According to PBE+D3(BJ), MoW₃S₈ (R3m) (under biaxial strain of -1.5% in the (0001) plane) (remark: without LO-TO splitting) has a maximum zone-center phonon frequency (no LO-TO splitting) of 451 cm⁻¹.

At the DFT-LDA level, AlBNSb (P-6m2) (remark: without LO-TO splitting) shows a maximum zone-center phonon frequency (no LO-TO splitting) of 944 cm⁻¹.